Simulation summary

r2SCAN+rVV10 run on Ta2Se homobilayer finished: interlayer normal stiffness = 72.3 GPa/nm, interlayer shear stiffness = 32.9 GPa/nm, van der Waals gap (nucleus to nucleus) = 2.776 Å
r²SCAN run on C_Si at the NiSi(100)/Si(111) interface, 1.3×10¹⁴ per cm² (remark: another sort of site lies lower; the contact is strongly strained; an idealized interface; this method failed its lab check) finished: total energy with the impurity replacing Si in the interior of Si minus that with it at the main interface site = 0.33 eV, substitutional dopant energy in the sixth silicon atomic layer from the interface, referenced to the primary interface site = 0.26 eV, energy change on moving the impurity from the main interface site to a substitutional site in the third atomic layer of Si = 0.17 eV, solute energy relative to the main interface site (Si site, second atomic layer on the Si side) = 0.00 eV, E(Si site, 1st atomic layer of Si) − E(main interface site) = 0.16 eV, interstitial site energy at the interface, referenced to the main interface site = -0.24 eV